Calculated properties

monoclinic Cu$_{2}$Ni$_{2}$O$_{5}$ [#10] by r2SCAN+U → V/N 10 A^3/atom
triclinic Ga$_{2}$GeTe$_{4}$ [#1] by r2SCAN+rVV10 → V/N 31 A^3/atom
cubic NaFePd$_{6}$ [#225] by r2SCAN → V/N 15 A^3/atom
triclinic W$_{3}$Te$_{2}$S$_{12}$ [#1] by r2SCAN+D4 → V/N 25 A^3/atom
Ta2Ir5Si [I4/mmm] by r2SCAN → V/N 15 A^3/atom
hexagonal VNiB [#189] by r2SCAN → V/N 9 A^3/atom
tetragonal CoRh$_{2}$ [#136] by r2SCAN → V/N 13 A^3/atom
tetragonal La$_{2}$Mn$_{2}$ThP$_{2}$O$_{4}$ [#139] by HSE06 → V/N 17 A^3/atom